hydroxylated hexagonal La2O3(0001) with a surface OH concentration of 10.0 × 10¹⁴ cm⁻², Si atom (in Cl2HSi; bonded to H and 2 Cl, and to O of the surface) of reacted SiHCl3 (split into Cl2HSi (on O) and Cl (on La)), adsorbate coverage of 0.83 per nm² by r2SCAN on r2SCAN+rVV10 geometries (remark: one of several forms of this termination; the surface is metastable, as it has a lower form; other products may be lower) => ground-state QTAIM charge of Si 2.92 e
cubic Y2O3 (space group Ia-3), Al on Y's site next to Si on Y's site, charge +1, on the Y site with 6 O at 2.28 Å and the Y site with 6 O at 2.25 to 2.33 Å, atom: Si with 4 O at 1.66 to 1.69 Å, part of the defect by r²SCAN => Si Bader charge q (ground state) 3.16 e
pristine titanium (0001) substrate, Si atom (in C3H7Si; bonded to 3 C, and to 4 Ti of the surface) of reacted SiMe3Cl (split into C3H7Si (on Ti), 2 × H (on Ti) and Cl (on Ti)), adsorbate coverage of 0.84 per nm² by r2SCAN on r2SCAN+rVV10 geometries (remark: other products may be lower) => ground-state QTAIM charge of Si 1.49 e, QTAIM charge of Si in the presence of the core hole, including the hole's charge 0.66 e, adsorbate's uptake of Bader electrons in response to core ionisation (overstates the charge transfer) 0.80
BN (space group F-43m), Be on B's site next to Si on B's site, charge 0, atom: Si with 4 N at 1.65 to 1.69 Å, part of the defect by r²SCAN => Si Bader charge q (ground state) 3.08 e
bare (001) surface of monoclinic HfO2, Si atom (in C3H9Si; bonded to 3 C, and to O of the surface) of reacted SiHMe3 (split into C3H9Si (on Hf and O) and H (on Hf)), adsorbate coverage of 0.95 per nm² by r2SCAN on r2SCAN+rVV10 geometries (remark: the surface is metastable, as it has a lower form; other products may be lower) => ground-state QTAIM charge of Si 2.89 e, QTAIM charge of Si in the presence of the core hole, including the hole's charge 2.20 e, adsorbate's uptake of Bader electrons in response to core ionisation (overstates the charge transfer) 0.26
dimerized Si(100) (2×1) with a monolayer of H, one on each dimer atom, surface Si atom (bonded to 4 Si, and to Co of the adsorbate; 1.3 Å below the adsorbate-free surface's top heavy atom) beside the adsorbed product of the step Si-H* + CoCp(CO)2 → Si-Co(CO)2* + CpH, adsorbate coverage of 0.85 per nm² by r2SCAN on r2SCAN+rVV10 geometries (remark: the product may have lower forms) => ground-state QTAIM charge of Si -0.14 e, QTAIM charge of Si in the presence of the core hole, including the hole's charge -1.42 e
4H-SiC, pair made of Ge on the Si site and a C vacancy (Ge_Si–V_C), 4H host, defect charge 0, C site (C–Si 4 × 1.89 Å) and Si site (Si–C 4 × 1.89–1.90 Å) by r²SCAN (remark: the vacancy's electrons may be shared out unevenly) => Si Bader charge (one atom, 2.2 Å from the defect center) 2.13 e, mean Bader charge on 2 Si atoms at 2.4 Å from the defect centre 1.99 e, C Bader charge averaged over 2 atoms of the type with the lower signed value among 2 types 2.5 Å from the defect center -2.48 e, Bader charge of one C atom 2.5 Å from the defect center (higher value of the 2 types at that distance) -2.40 e, mean Bader charge on 2 C atoms at 3.1 Å from the defect centre -2.68 e, mean Bader charge on 4 Si atoms at 3.2 Å from the defect centre 2.78 e
cubic Al1 Mo3 (space group No. 223), Si on the Mo site (Si_Mo) by r²SCAN => partial charge on silicon from Bader analysis -0.67 e, Si site moment, m(Si) 0 μ_B, relaxation volume -1.3 Å^3, minimum Si-Mo distance 2.47 Å, minimum Si-Al distance 2.74 Å
α-cristobalite SiO2(101) with 4.9 single silanols per nm², Si atom (in C6H18ClInSbSi2; bonded to 3 C and Sb; one of 2 alike) of the adsorbed product of the step O-InCl2* + Sb(SiMe3)3 → O-InCl(Sb(SiMe3)2)* + SiMe3Cl (earlier: InCl3 monomer binds at O-H and loses Cl as HCl), coverage 0.61 per nm² by r2SCAN on r2SCAN+rVV10 geometries (remark: the product may have lower forms) => ground-state QTAIM charge of Si 2.29 e
bare β-Si3N4(0001), surface Si atom (bonded to 3 N, and to Mo of the adsorbate; 0.1 Å below the adsorbate-free surface's top heavy atom) beside reacted Mo(CO)6 (split into C5MoO5 (on N and Si) and CO (on N and Si)), coverage 0.67 per nm² by r2SCAN on r2SCAN+rVV10 geometries (remark: the surface is metastable, as it has a lower form; other products may be lower) => ground-state QTAIM charge of Si 2.05 e, QTAIM charge of Si in the presence of the core hole, including the hole's charge 1.86 e
dimerized (100) face of Si0.5Ge0.5, each dimer carrying OH on its silicon atom and H on its germanium atom, with the OH groups zigzagging from side to side along the row, Si atom (in Cl5Si2; bonded to 2 Cl and Si, and to O of the surface) of the adsorbed product of the step O-H* + Si2Cl6 → O-Si(SiCl3)Cl2* + HCl (SiCl3 = trichlorosilyl), adsorbate coverage of 0.82 per nm² by r2SCAN on r2SCAN+rVV10 geometries (remark: one random arrangement of the alloy; the product may have lower forms) => ground-state QTAIM charge of Si 2.29 e, QTAIM charge of Si in the presence of the core hole, including the hole's charge 1.65 e, adsorbate's uptake of Bader electrons in response to core ionisation (overstates the charge transfer) 0.28
clean C54-TiSi2(001), Si atom (in C3H9Si; bonded to 3 C, and to Si and Ti of the surface) of reacted SiMe3(OMe) (split into C3H9Si (on Si and Ti) and CH3O (on Ti)), adsorbate coverage of 0.64 per nm² by r2SCAN on r2SCAN+rVV10 geometries (remark: the thin slab distorts; the surface is metastable, as it has a lower form; other products may be lower) => ground-state QTAIM charge of Si 1.92 e, QTAIM charge of Si in the presence of the core hole, including the hole's charge 0.98 e, adsorbate's uptake of Bader electrons in response to core ionisation (overstates the charge transfer) 0.93